Calculated properties

crystal & space group & experiment & functional & result \\
\hline
Ni & Im-3m & Ni (bcc, Im-3m): a = 2.82 Å (film, for GaAs(001), epitaxial on GaAs(001), grown at 170 K); Ni (α): density 8.9 g/cm³ (293 K) & PBE & density 8.882 g/cm³; mean distance to the nearest neighbour 2.425 Å; lattice constant a 2.800 Å; mean distance from the Ni site to its 8 nearest neighbours 2.425 Å \\
PdPtSi$_{2}$ & Pmn2$_{1}$, No. 31 & - & PBEsol & density 10.09 g/cm³; mean distance to the nearest neighbour 2.423 Å; lattice constant a 3.559 Å; lattice constant b 5.545 Å; lattice constant c 5.967 Å; mean distance from the Pd site to its 10 nearest neighbours 2.656 Å \\
LiV3Se6 & P-3m1 & - & PBE+D3(BJ) & density 5.928 g/cm³; mean distance to the nearest neighbour 2.489 Å; lattice constant a 3.342 Å; lattice constant c 18.35 Å; mean distance from the V site to its 6 nearest neighbours 2.480 Å \\
TaSiGe & F222, No. 22 & - & r2SCAN & density 10.09 g/cm³; mean distance to the nearest neighbour 2.562 Å; lattice constant a 4.864 Å; lattice constant b 8.675 Å; lattice constant c 8.787 Å; mean distance from the Ta site to its 10 nearest neighbours 2.777 Å \\